Computed values

HISS gives an O vacancy with added NH near the interface of amorphous Al2O3 on amorphous In3GaZn2O8 (0.4 Å into the amorphous In3GaZn2O8 from interface 1) (remark: one site in one model; a lower structure may be missing; the passivant doesn't stay bonded at the defect; includes a wider rearrangement of the stack; an unsure charge correction; not checked against measurements) a binding energy (positive if bound) relative to a free NH radical (Fermi level at the VBM of amorphous In3GaZn2O8) of 9.13 eV and a binding energy (positive if bound) relative to a free NH radical (Fermi level at mid-gap of amorphous In3GaZn2O8) of 2.76 eV.
r²SCAN gives a near-interface O vacancy with added NH, for a-La2O3 on a-SiO2 (1.8 Å into the a-La2O3 from interface 1) (remark: one site in one model; a nearby site is lower; a lower state of another sort isn't counted; not checked against measurements) a binding energy (positive if bound) relative to a free NH radical (charge +1 before and after) of 3.69 eV.
HISS gives V_O with NH added near the interface of o-HfO2(100) on a-SiO2 (in o-HfO2, 0.3 Å away from interface 1) (remark: one site in one model; not checked against measurements) a binding energy (positive if bound) relative to a free NH radical (charge 0 before and after) of 6.49 eV, a binding energy (positive if bound) relative to a free NH radical (Fermi level at mid-gap of orthorhombic HfO2) of 4.49 eV and a binding energy (positive if bound) relative to a free NH radical (Fermi level at the CBM of orthorhombic HfO2) of 4.29 eV.
HSE predicts that an O vacancy with added NH near the interface of SiO2 on relaxed Si0.25Ge0.75(001) (0.0 Å into the a-SiO2 from interface 1) (remark: one site in one model; not checked against measurements) has a binding energy (positive if bound) relative to a free NH radical (charge 0 before and after) of 5.15 eV, a binding energy (positive if bound) relative to a free NH radical (Fermi level at the VBM of Si0.25Ge0.75) of 5.15 eV, a binding energy (positive if bound) relative to a free NH radical (Fermi level at mid-gap of Si0.25Ge0.75) of 5.15 eV and a binding energy (positive if bound) relative to a free NH radical (Fermi level at the CBM of Si0.25Ge0.75) of 5.15 eV.